DFT results

Calculations on Fe substituting for B in chalcopyrite CuBSe2 (I-42d) (1 in 10) with r2SCAN+rVV10 yield a M_tot per cell of 5 Bohr magnetons and a largest single-site spin moment (m_max) of 3.489 Bohr magnetons.
With DFT (PBEsol), we obtain for Ga substituting for Si in MnCu2SiS4 (I-42m) (1 in 5) a M_tot per cell of 24 Bohr magnetons and a largest single-site spin moment (m_max) of 4.075 Bohr magnetons.
With DFT-LDA, we obtain for Ta substituting for Nb (site 2 of 2) in MoNb2Se4Te2 (P3m1) (25% Ta) (remark: doubtful: a missing or small moment may come from starting with too little spin, or none) a M_tot per cell of 0.002 Bohr magnetons and a largest single-site spin moment (m_max) of 0.004 Bohr magnetons.
Calculations on K substituting for Sr (8-fold site) in Sr3Sc2O6 (I4/mmm) (1 in 9) with r2SCAN meta-GGA (remark: doubtful: the moment doesn't fit the electron count, so bands are partly filled on this k-mesh) yield a M_tot per cell of 0.878 Bohr magnetons and a largest single-site spin moment (m_max) of 0.078 Bohr magnetons.
With DSH, we obtain for a neutral Ag-on-In antisite (site 2 of 2) in NaAgIn2Te4 (I-4) (32-atom cell) (remark: doubtful) a M_tot per cell of 2 Bohr magnetons and a largest single-site spin moment (m_max) of 0.243 Bohr magnetons.
Calculations on Cd substituting for Ga in GaS2 (P-1) (1 in 12) with r2SCAN+D3(BJ)-ATM yield a M_tot per cell of 1 Bohr magnetons and a largest single-site spin moment (m_max) of 0.206 Bohr magnetons.
Calculations on Ir substituting for Nb (site 1 of 2) in BiNbO4 (P-1) (1 in 4) with rev-vdW-DF2 yield a M_tot per cell of 1.999 Bohr magnetons and a largest single-site spin moment (m_max) of 0.951 Bohr magnetons.
With vdW-DF2, we obtain for a neutral O vacancy (site 3 of 3) in CoBaS2O8 (C2/m) (36-atom cell) a M_tot per cell of 9 Bohr magnetons and a largest single-site spin moment (m_max) of 2.635 Bohr magnetons.
Calculations on Pt substituting for Ti in Cs2TlTiCl6 (Fm-3m) (1 in 4) with r2SCAN meta-GGA (remark: doubtful: the cell's symmetry or starting geometry may have kept it from a lower structure) yield a M_tot per cell of 4 Bohr magnetons and a largest single-site spin moment (m_max) of 0.832 Bohr magnetons.
Calculations on a neutral Br vacancy in MnRbCl2Br (I4/mcm) (30-atom cell) with DFT (PBEsol) (remark: doubtful) yield a M_tot per cell of 0.000 Bohr magnetons and a largest single-site spin moment (m_max) of 4.229 Bohr magnetons.
With DFT (PBEsol), we obtain for a neutral Al vacancy (site 2 of 2) in Al2AgLiSe4 (I-4) (32-atom cell) (remark: doubtful) a M_tot per cell of 0.260 Bohr magnetons and a largest single-site spin moment (m_max) of 0.023 Bohr magnetons.
Calculations on a neutral I vacancy in tetragonal HgAg2I4 (35-atom cell) with DFT (PBEsol) (remark: doubtful: the moment doesn't fit the electron count, so bands are partly filled on this k-mesh) yield a M_tot per cell of 0.667 Bohr magnetons and a largest single-site spin moment (m_max) of 0.154 Bohr magnetons.
Calculations on As substituting for S in Cd3O2S (Cc) (1 in 6) with DFT (PBEsol) (remark: doubtful: the moment doesn't fit the electron count, so bands are partly filled on this k-mesh) yield a M_tot per cell of 0.889 Bohr magnetons and a largest single-site spin moment (m_max) of 0.289 Bohr magnetons.
With DFT (PBEsol), we obtain for a neutral N vacancy in CaSrNI (P-6m2) (32-atom cell) (remark: doubtful) a M_tot per cell of 0.333 Bohr magnetons and a largest single-site spin moment (m_max) of 0.017 Bohr magnetons.
Calculations on a neutral O vacancy (next to 1 Sb and 2 V) in SbVO4 (I4_1md) (24-atom cell) with r2SCAN meta-GGA yield a M_tot per cell of 8 Bohr magnetons and a largest single-site spin moment (m_max) of 1.632 Bohr magnetons.
With r2SCAN+rVV10, we obtain for Co substituting for Se in β-InSe (P63/mmc) (6.25% Co) (remark: doubtful) a M_tot per cell of 1.001 Bohr magnetons and a largest single-site spin moment (m_max) of 1.729 Bohr magnetons.
With r2SCAN meta-GGA, we obtain for vanadium substituting for Si in naquite (FeSi) (1 in 16) (remark: doubtful: the moment doesn't fit the electron count, so bands are partly filled on this k-mesh) a M_tot per cell of 15.85 Bohr magnetons and a largest single-site spin moment (m_max) of 1.877 Bohr magnetons.
Calculations on a neutral At vacancy in a sheet of LaOAt (24-atom cell) with DFT (PBEsol) yield a M_tot per cell of 1 Bohr magnetons and a largest single-site spin moment (m_max) of 0.054 Bohr magnetons.
With DFT (PBEsol), we obtain for Co substituting for Mg in VMgO3 (Cmcm) (1 in 6) (remark: doubtful: the moment doesn't fit the electron count, so bands are partly filled on this k-mesh) a M_tot per cell of 8.281 Bohr magnetons and a largest single-site spin moment (m_max) of 2.195 Bohr magnetons.
Calculations on F substituting for O in Al2CO (I-42d) (1 in 8) with HSE06 hybrid DFT (remark: doubtful) yield a M_tot per cell of 0.000 Bohr magnetons and a largest single-site spin moment (m_max) of 0.000 Bohr magnetons.
Calculations on Mo substituting for Zn in Cu2ZnSnS4 (I-42m) (1 in 5) with DFT-LDA (remark: doubtful: the moment doesn't fit the electron count, so bands are partly filled on this k-mesh) yield a M_tot per cell of 1.109 Bohr magnetons and a largest single-site spin moment (m_max) of 0.716 Bohr magnetons.
Calculations on B substituting for C (site 2 of 2) in PdKRbC2 (P3m1) (1 in 12) with HLE17 (remark: doubtful) yield a M_tot per cell of 1 Bohr magnetons and a largest single-site spin moment (m_max) of 0.243 Bohr magnetons.
Calculations on Sn substituting for Cu in Cu2SiS3 (Cmc2_1) (1 in 12) with r2SCAN meta-GGA yield a M_tot per cell of 1 Bohr magnetons and a largest single-site spin moment (m_max) of 0.208 Bohr magnetons.
Calculations on a neutral Zn vacancy in ZnTe (R-3m) (28-atom cell) with DD-r2SCANH (remark: doubtful) yield a M_tot per cell of 2 Bohr magnetons.
With r2SCAN meta-GGA, we obtain for a neutral Zn vacancy in ZnSrC2N4 (P2_1/m) (32-atom cell) a M_tot per cell of 1.999 Bohr magnetons and a largest single-site spin moment (m_max) of 0.155 Bohr magnetons.
Calculations on a neutral Ga-on-As antisite (site 1 of 6) in In6GaPAs6 (R3m) (42-atom cell) with AM05 (remark: doubtful) yield a M_tot per cell of 0.272 Bohr magnetons and a largest single-site spin moment (m_max) of 0.044 Bohr magnetons.
Calculations on La substituting for Ti in GaTiF5 (C2/c) (1 in 4) with DFT (PBEsol) (remark: doubtful) yield a M_tot per cell of 1 Bohr magnetons.
Calculations on Co substituting for Ge in ZnGeO3 (Pnma) (1 in 8) with DFT (PBEsol) yield a M_tot per cell of 1 Bohr magnetons and a largest single-site spin moment (m_max) of 0.672 Bohr magnetons.
With r2SCAN meta-GGA, we obtain for neutral interstitial F in lambda-MnO2 (24-atom cell) (remark: not the ground state) a M_tot per cell of 25 Bohr magnetons and a largest single-site spin moment (m_max) of 2.729 Bohr magnetons.
Calculations on Cl substituting for O in InRuBa2O6 (Fm-3m) (1 in 18) with r2SCAN meta-GGA (remark: not the ground state) yield a M_tot per cell of 8 Bohr magnetons and a largest single-site spin moment (m_max) of 1.732 Bohr magnetons.
Calculations on Ge substituting for W in wolframite-type WMgO4 (P2/c) (1 in 8) with r2SCAN+rVV10 yield a M_tot per cell of 2 Bohr magnetons and a largest single-site spin moment (m_max) of 0.759 Bohr magnetons.
With r2SCAN+D3(BJ), we obtain for a neutral Al antisite on the Te site (site 2 of 2) in Al2SrTe4 (Cccm) (28-atom cell) a M_tot per cell of 1 Bohr magnetons and a largest single-site spin moment (m_max) of 0.235 Bohr magnetons.